Simulation summary

* MgNiH₄ (I4/mcm): r²SCAN theoretical gravimetric H₂ release capacity 4.63 %